{"formula": "Cl on O's site in a stack of monoclinic HfO2(010) between TiN(001) electrodes with 3.7 more O per nm²", "case": "10.2 Å from the electrode's outer plane at interface 1, in the monoclinic HfO2, at a site bonded to 3 Hf, 9.4×10¹³ per cm²", "xc": "r²SCAN", "remark": "one site in one model; includes a wider rearrangement of the stack; not checked against measurements", "defect formation energy for electrons exchanged with the electrode Fermi level, with respect to Cl2 and O2 molecules [eV]": 4.56}
{"formula": "InGaZnO4 (amorphous, surface OH: 6.9 nm⁻²)", "case": "band of the antisymmetric Mo-O stretch of O bonded to Ga and Mo (mixed with the Ga-O stretch of O bonded to Ga and Mo; one mode per cell) at the reacting site after the step O-H* + O-MoO2Cl* → (O)2MoO2* + HCl (earlier: MoO2Cl2 binds at O-H and loses Cl as HCl), 1.2 nm² supercell", "xc": "rev-vdW-DF2", "remark": "one small patch, and a learned potential made the glass; the product may have lower forms", "mean bond length ⟨r⟩ of the stretching bonds [angstrom]": 1.859}
{"formula": "tungsten", "sg": "Pm-3n, #223", "case": "Br interstitial (Br_i), at 1 bar Br2, assuming no compound formation", "xc": "RPBE on rescaled r2SCAN geometries", "remark": "not checked against measurements", "log10 of the equilibrium concentration of dissolved Br in atoms per host atom at 100 °C": -128.4, "log10 of the equilibrium concentration of dissolved Br in atoms per host atom at 400 °C": -73.6, "log10 of the equilibrium concentration of dissolved Br in atoms per host atom at 800 °C": -48.1}
{"formula": "germanium", "case": "Ga–S complex (Ga_Ge–S_Ge), at the measured lattice, charge +1, atom: Ga with 3 Ge at 2.42 Å and 1 S at 2.60 Å, part of the defect", "xc": "r²SCAN", "Ga Bader charge q (ground state) [e]": 0.47}
{"formula": "amorphous mixed oxide of indium, gallium and zinc in the atomic proportions 4:1:1", "case": "O atom (bonded to 3 In and 1 Zn; 2.88 Å from the defect) at interstitial H (charge +1; as a hydroxyl; nearest metals Zn at 2.5 Å, In at 2.6 Å, In at 2.6 Å, In at 3.3 Å and Zn at 3.4 Å)", "xc": "r²SCAN", "remark": "such values missed their lab check; a learned potential made the glass", "¹⁷O NMR quadrupolar coupling parameter C_Q [MHz]": -1.55, "ηQ": 0.59}
{"formula": "amorphous oxide of In and Ga in the atomic ratio 1:2", "case": "O atom (bonded to 1 In and 2 Ga; to 1 In and 3 Ga without the defect; 3.62 Å from the defect) at an O vacancy (charge 0; the missing O was bonded to 2 In and 1 Ga; nearest metals Ga at 1.4 Å, In at 2.1 Å, In at 2.5 Å, Ga at 2.9 Å and Ga at 3.3 Å)", "xc": "r²SCAN", "remark": "not checked against measurements; a learned potential made the glass; with the core hole its sign may differ", "O 1s binding energy shift without final-state effects, relative to the O average in the defect-free film [eV]": -0.40, "O 1s binding energy shift in the initial-state approximation, relative to the same atom without the defect [eV]": -0.51}
{"formula": "cleavage of CC(O)CC(CF3)O* into CCCC(CF3)O* and O* on the Al/Cu-terminated (101) surface of θ-phase CuAl2", "xc": "harmonic transition-state theory on r2SCAN+rVV10//rev-vdW-DF2", "remark": "the same calculation in rev-vdW-DF2 missed its lab check on barriers; the surface itself rearranges", "log10 k_fwd (s⁻¹) at 200 °C": 1.5, "log10 k_fwd (s⁻¹) at 300 °C": 3.6, "log10 k_fwd (s⁻¹) at 400 °C": 5.1, "log10(k_rev/s⁻¹) at 300 °C, per site at unit coverages": -5.6}
{"formula": "wet-etch step in which HBr in water breaks the Al-As bond of the AlAs cluster model Al(OH)2(H2O)-AsH2", "case": "3 additional explicit water molecules, 1 M pre-associated etchant, alternative to the lowest pathway found, incoming group binds to the metal first", "xc": "PBE0-D3(BJ)/SMD//B3LYP-D4", "remark": "this method missed its lab check; the metal has fewer neighbors than in many solids, so may react far more easily than its film; the metal may hold too few waters; ωB97M-V's barriers on metals are below measured ones", "overall free-energy barrier ΔG‡ (25 °C, largest climb from the reactants or any earlier minimum) [kJ mol⁻¹]": 38.6}
{"formula": "amorphous oxide of In and Zn in the atomic ratio 5:1", "case": "In atom (bonded to 6 O; to 5 O without the defect; 3.25 Å from the defect) at interstitial H (charge -1; as a hydroxyl; nearest metals Zn at 2.4 Å, In at 2.6 Å, In at 2.9 Å, In at 3.0 Å and In at 3.0 Å)", "xc": "r²SCAN", "remark": "not checked against measurements; a learned potential made the glass; the structure isn't a minimum in HSE06; it may ionize in a larger cell; metals trap two of the electrons, and in HSE06 such forms are almost never as stable as charge +1; includes a lasting rearrangement of the glass; without the cell's charged background, about 0.2 eV higher per unit of positive charge; with the core hole its sign may differ", "In 1s binding energy shift without final-state effects, relative to the In average in the defect-free film [eV]": -0.12, "In 1s binding energy shift in the initial-state approximation, relative to the same atom without the defect [eV]": -0.09}
{"formula": "otherwise hydrogen-terminated Si(001) 2x1 surface", "case": "reaction Si4H10(g) → Si2H5* + Si2H5* (dissociative adsorption) at neighbouring atoms of two dimers in one row (bare Si and bare Si), surface cell area 2.36 nm²", "xc": "HSE06-D3(BJ)//r2SCAN+rVV10", "remark": "r2SCAN+rVV10 missed its lab check on barriers; a barrierless path may exist", "Ea from the adsorbed state [eV]": 0.40, "transition-state energy relative to the separated reactants [eV]": -0.63, "reverse barrier [eV]": 2.50, "overall reaction barrier, maximum energy rise from any state to a subsequent state [eV]": 0.40}
{"formula": "Cu2Al3", "sg": "P-3m1, #164", "case": "Cl at a vacancy of Cu near Cu on Al's site, replacing one 1a Al atom", "xc": "RPBE + defect scattering theory", "remark": "not checked against measurements", "isotropic average of the dilute-limit defect resistivity per at.% [μΩ cm per at.%]": 28.2}
{"formula": "three-N-backed Al dangling-bond trap near Si3N4 on polar-face Al0.25Ga0.75N", "case": "0.7 Å into the Al0.25Ga0.75N from interface 1, the metal face, (0001), of Al0.25Ga0.75N against Si3N4, total charge 0, reaction: Al-H → bare Al + H on a nearby anion", "xc": "HSE06 + transition-state theory with a kT/h prefactor", "remark": "one path at one site in one model; not checked against measurements", "order of magnitude, log10(k/s⁻¹), of the forward rate with zero-point vibrational energy correction at 125 °C": -15.0, "order of magnitude, log10(k/s⁻¹), of the forward rate with zero-point vibrational energy correction at 400 °C": -3.4}
{"formula": "Cr in hcp Ru at the symmetric tilt grain boundary with boundary plane (11-23) and rotation axis [1-100]", "case": "one solute per 0.83 nm² of boundary area", "xc": "PBEsol", "remark": "the same calculation in r2SCAN missed its lab check", "E_seg at the most favorable segregation site, relative to a substitutional site in bulk Ru (negative if bound) [eV]": 0.04}
{"formula": "amorphous oxide of Ga and Zn in the atomic ratio 1:5", "case": "H atom (of a hydroxyl; nearest O at 0.970 and 2.11 Å; its O has Zn at 2.06 Å (which has 5 O), Zn at 2.07 Å (4 O), Zn at 2.10 Å (3 O)) at interstitial H (charge -1; as a hydroxyl; nearest metals Zn at 2.3 Å, Zn at 2.3 Å, Zn at 2.4 Å, Zn at 2.4 Å and Zn at 2.5 Å)", "xc": "r²SCAN", "remark": "such values missed their lab check, which had only other elements; a learned potential made the glass; it may ionize in a larger cell; metals trap two of the electrons, and in HSE06 such forms are almost never as stable as charge +1; includes a lasting rearrangement of the glass", "²H NMR quadrupolar coupling parameter C_Q [MHz]": 0.273, "ηQ": 0.01}
{"formula": "gallium phosphide", "case": "Au_i migration, path: the lowest for long-range travel, charge -1", "xc": "r²SCAN", "remark": "a rival form or path lies close; not checked against measurements", "lowest eigenvalue of the saddle-point elastic dipole tensor relative to the orientation-averaged ground state (positive for lattice expansion) [eV]": -7.0, "second-largest eigenvalue of the migration dipole tensor P_sad − ⟨Pgs⟩, ground state averaged over its orientations, positive sign for dilation [eV]": -2.8, "max. principal value of the migration dipole tensor, transition state minus orientational average of the ground state (> 0 for expansion) [eV]": 6.9}
{"formula": "bare InP(110)", "case": "etch step SOCl2(g) → 2 Cl (each on 1 In) + SO (on 1 In and 1 P) (SOCl2 breaking its S-Cl bond), 1.47 nm² cell", "xc": "transition-state theory on RPBE//r2SCAN+rVV10", "remark": "not checked against measurements; a lower path may exist", "common logarithm of the reaction frequency per free site in s⁻¹ at 600 °C, gas supplied at 1 Torr": -0.6}
{"formula": "gaseous Zn(NiPr2)", "case": "name: (diisopropylamido)zinc", "xc": "binary-encounter-Bethe (BEB) theory on Hartree-Fock orbitals with an ωB97M-V threshold", "remark": "this method missed its lab check", "peak electron-impact total ionization cross section (TICS) [Å²]": 21.3}
{"formula": "ordered GeSe0.25S0.75", "sg": "P-1, #2", "case": "substitutional Rh on the Ge site (Rh_Ge), at the 2i position of the ordered alloy, a site surrounded by 2 S and 1 Se atoms at 2.48 Å on average", "xc": "r2SCAN+rVV10 with HSE06 band edges", "remark": "a lower state may be missing; such peaks were too low in GaN", "luminescence band maximum for radiative capture of an electron by the defect with charge 0 [eV]": 0.56}
{"formula": "splitting of Ir(CH2CHCH2)3* into Ir(CH2CHCH2)2* and CH2CHCH2* on the (111) face of iridium with preadsorbed oxygen at 5.0 × 10¹⁴ cm⁻²", "case": "1.61 nm² surface supercell", "xc": "RPBE//rev-vdW-DF2", "remark": "any barrier to entering the layer is left out; DFT didn't follow the whole path", "ETS − E(gas-phase reactant) [eV]": 0.67}
{"formula": "monolayer SnS2 on a polar monolayer of α-In2Se3-type Ga2Se3", "case": "1×1 on 1×1 cells, the polar layer strained to fit, the polar layer's dipole away from SnS2, which lies on its sixfold side", "xc": "HSE06-D3(BJ) on r2SCAN+rVV10 geometries", "remark": "not checked against measurements", "electrostatic potential step ΔV (upper minus lower vacuum) [V]": -1.432}
{"formula": "rhombohedral lanthanum aluminate", "case": "Ga_i migration, path: the lowest for long-range travel, charge +1", "xc": "HSE06", "remark": "rough, as the host's stress is far from linear; a rival form or path lies close; not checked against measurements", "activation volume for migration (positive when the barrier increases with pressure) [Å3]": 4.9, "strain derivative of the migration barrier for biaxial strain in the (001) plane (tensile positive) [meV/%]": -163, "min. dE_m/dε over orientations (uniaxial stress ∥ [100], tensile ε > 0) [meV/%]": -106, "highest change in migration barrier per unit tensile strain over all orientations, uniaxial stress along [100] [meV/%]": 59}
{"formula": "H-transfer step from adsorbed Mo(CH2CHCHCH2)3 to the Mo(110) surface, Mo(CH2CHCHCH2)3* → Mo(CH2CHCHCH2)2(CH2CHCHCH)* + H*", "xc": "rev-vdW-DF2", "ν_imag of the transition state (magnitude, slab frozen) [cm-1]": 783, "net charge on the adsorbate at the saddle point (Bader partitioning) [e]": -3.15, "ΔZPE‡ (forward) [eV]": -0.13}
{"formula": "orthorhombic (Pca2_1) Hf0.5Zr0.5O2(001) ferroelectric capacitor with Mo(110) electrodes at zero bias", "case": "8-cation-plane film, ordered cation arrangement, bcc Mo electrodes strained in-plane to match the film, sharp interfaces, single domain, P referenced to the cubic fluorite phase and pointing up, O interstitial between cation planes 7 and 8 counted from the bottom, 1 per 79 Å², charge-neutral supercell", "xc": "RPBE on r2SCAN+rVV10 geometries", "remark": "not checked against measurements; the defect may be spread over several sites", "uncorrected formation energy of the extra O referenced to O2 at 0 K [eV]": -2.30}
{"formula": "HfZrO4", "sg": "Pc", "case": "F on O's site next to Ti on Hf's site, polar orthorhombic phase, Hf and Zr in alternate (001) planes, charge -1, spin 1, on the O site with 2 Hf and 1 Zr at a mean 2.11 Å, about C1 symmetry, nucleus: O with 2 Zr at 2.09 to 2.21 Å, 1 Hf at 2.13 Å and 1 Ti at 2.22 Å, 2.22 Å from the atom with the most spin", "xc": "r2SCAN on HSE06 geometries", "oxygen-17 quadrupole coupling constant (QCC) [MHz]": -1.19, "local spin population from Voronoi analysis [electrons]": 0.038}
{"formula": "amorphous oxide of In and Ga in the atomic ratio 1:1", "case": "O atom (bonded to 3 Ga; 3.46 Å from the defect) at an O vacancy holding one H (charge -1; as H on metal; the missing O was bonded to 1 In and 2 Ga; nearest metals Ga at 2.0 Å, Ga at 2.2 Å, In at 2.3 Å, In at 2.8 Å and In at 3.5 Å)", "xc": "HSE06 on r2SCAN geometries", "remark": "such values missed their lab check; a learned potential made the glass; metals trap two of the electrons, and in HSE06 such forms are almost never as stable as charge +1; includes a lasting rearrangement of the glass", "¹⁷O NMR quadrupolar coupling parameter C_Q [MHz]": 4.33}
{"formula": "lanthanum-doped cubic SrTiO3 (space group Pm-3m), 6.25% Sr-site substitution, 1.0×10²¹ cm⁻³", "case": "neutral dopants arranged periodically, fixed undoped r2SCAN cell, without spin-orbit interaction", "xc": "TASK on r2SCAN geometries", "remark": "not checked against measurements; forms that distort the whole host were lower", "Fermi energy referenced to the CBM (RBA, dopant-free host, same electron density) [eV]": 0.137, "DOS at the Fermi level in the rigid-band approximation (undoped host, same electron density) [per eV per cm³]": 1.5e+22}
{"formula": "α-cristobalite SiO2(101) with 4.9 single silanols per nm²", "case": "band of the O-H stretch of OH bonded to Si (one mode per cell) at the reacting site before the step Mg-O-H* + HfCl4 → Mg-O-HfCl3* + HCl (earlier: MgCp2 binds at O-H and loses Cp as CpH, then H2O replaces the grafted group's Cp with OH, releasing CpH), 1.6 nm² cell", "xc": "r2SCAN+rVV10", "remark": "not checked against measurements; other bonds also changed, which the equation doesn't show", "surface-normal component of the infrared intensity per cell [km/mol]": 4.6}
{"formula": "amorphous In2O3 capped with amorphous HfO2", "case": "In atom (bonded to 4 O at 2.06 to 2.17 Å; 2.6 Å from the defect's centre; 3.0 Å into the amorphous In2O3 from the interface) at an O vacancy with 2 N in place of 2 O beside it (charge +2; 0.6 Å into the amorphous In2O3 from the interface) in a stack", "xc": "HSE06 ΔSCF", "remark": "atoms' shifts narrowly missed their lab check; one small model of the interface; includes a wider rearrangement of the stack", "ΔEB(In 3d) referenced to the average line position inside the a-In2O3 layer without the defect [eV]": 0.66}
{"formula": "amorphous mixed oxide of indium, gallium and zinc in the atomic proportions 3:1:1", "case": "In atom (bonded to 5 O and 1 H; to 6 O without the defect; 1.99 Å from the defect) at an O vacancy holding two H (charge 0; as two H on metals; the missing O was bonded to 4 In; nearest metals In at 2.1 Å, In at 2.2 Å, In at 2.4 Å, In at 2.6 Å and In at 3.8 Å)", "xc": "r²SCAN", "remark": "not checked against measurements; a learned potential made the glass; the structure isn't a minimum in HSE06; with the core hole its sign may differ", "In 1s binding energy shift without final-state effects, relative to the In average in the defect-free film [eV]": 0.35, "In 1s binding energy shift in the initial-state approximation, relative to the same atom without the defect [eV]": 0.32}
{"formula": "Sb-substituted rutile GeO2 (P42/mnm) ([Sb] = 7.5×10²⁰ cm⁻³, 2.08% of Ge sites)", "case": "neutral dopants arranged periodically, fixed undoped r2SCAN cell, without spin-orbit interaction", "xc": "TASK on r2SCAN geometries", "remark": "not checked against measurements", "EF − EC (undoped host with the same number of electrons in jellium) [eV]": 0.836}
{"formula": "amorphous mixed oxide of indium, gallium and zinc in the atomic proportions 1:1:4", "case": "Zn atom (neighbours O at 1.91, 2.04 and 2.16 Å; H at 1.65 Å; nearest metal Zn at 2.76 Å; 1.65 Å from the defect) at an O vacancy with one H 2.1 Å away (charge -1; as H on metal; the missing O was bonded to 1 Ga and 2 Zn; the metals nearest to the vacant site are Ga at 1.5 Å, Zn at 1.6 Å, Zn at 1.9 Å, Ga at 3.3 Å and Zn at 3.4 Å)", "xc": "r2SCAN ΔSCF", "remark": "not checked against measurements; a learned potential made the glass; it may ionize in a larger cell; metals trap two of the electrons, and in HSE06 such forms are almost never as stable as charge +1; without the cell's charged background, about 0.2 eV higher per unit of positive charge", "ΔEB(Zn 2p) with respect to the pristine-film Zn average [eV]": 0.06}
{"formula": "β-silicon nitride", "sg": "P6_3/m, #176", "case": "substitutional Cd on the Si site (Cd_Si), charge state -2, free-carrier scattering neglected, directionally averaged", "xc": "PBEsol (partly with r2SCAN force constants) + T-matrix and Boltzmann transport", "remark": "the same calculation in r2SCAN missed its lab check on dopants that give free carriers; the defect's scattering is probably a little low; this method makes the pure crystal's conductivity far too high", "lattice contribution to the thermal conductivity at room temperature with 1 × 10¹⁷ defects per cm³ [W/(m·K)]": 162, "lattice thermal conductivity at room temperature for a defect concentration of 1 × 10¹⁸ cm⁻³ [W/(m·K)]": 153, "lattice heat conductivity for 1 × 10¹⁹ defects per cubic centimeter at room temperature [W/(m·K)]": 111, "κ_latt(300 K) at a defect concentration of 1×10²⁰ cm⁻³ [W/(m·K)]": 45.4}